Task: estimate the MACE-MPA-0 (machine-learned potential) result for the (11-20) surface plane of RuRh in R-3m (slab thickness = 6.7 Å).
Answer: surface energy γ 2.65 J/m2

Task: estimate the PBE result for the (110) surface plane of beta-CoAl (slab thickness = 6.0 Å).
Answer: surface energy γ 2.33 J/m2

Q: What does RPBE give for the (100) surface plane of PbSbO2Br in I4mm (slab thickness = 5.9 Å)?
A: The surface energy γ is 0.36 J/m2.

Task: estimate the LDA result for the (100) surface plane of PbSiGe2 in Pmn21 (slab thickness = 8.4 Å) (remark: doubtful: it includes the strain energy of another functional's geometry).
Answer: surface energy γ 0.85 J/m2

Q: What does MACE-MPA-0 (machine-learned potential) give for the (11-20) surface plane of CrNbC2 in P-6m2 (slab thickness = 8.7 Å)?
A: The surface energy γ is 2.14 J/m2.

Q: What does r²SCAN give for the (010) surface plane of PtNiGeSi in P21/m (slab thickness = 5.3 Å) (remark: doubtful: it includes the strain energy of another functional's geometry)?
A: The surface energy γ is 1.56 J/m2.

Q: What does PBEsol give for the (100) surface plane of ScAuGe in P4/nmm (slab thickness = 11.9 Å) (remark: doubtful: it includes the strain energy of another functional's geometry)?
A: The surface energy γ is 0.97 J/m2.

Q: What does PBE give for the (100) surface plane of HfTiO4 in C2/m (slab thickness = 5.0 Å) (remark: doubtful: it includes the strain energy of another functional's geometry)?
A: The surface energy γ is 0.95 J/m2.

Task: estimate the r²SCAN result for the (110) surface plane of tetragonal AgGaS2 (slab thickness = 14.0 Å).
Answer: surface energy γ 0.46 J/m2

Task: estimate the LDA result for the (010) surface plane of B5N2P3 in Imm2 (slab thickness = 14.8 Å) (remark: doubtful: it includes the strain energy of another functional's geometry).
Answer: surface energy γ 2.15 J/m2

Task: estimate the PBE result for the (100) surface plane of Ni2GeSi in P21 (slab thickness = 9.3 Å).
Answer: surface energy γ 0.57 J/m2

Q: What does PBEsol give for the (010) surface plane of HfZrO4 in Pmmn (slab thickness = 3.6 Å)?
A: The surface energy γ is 0.99 J/m2.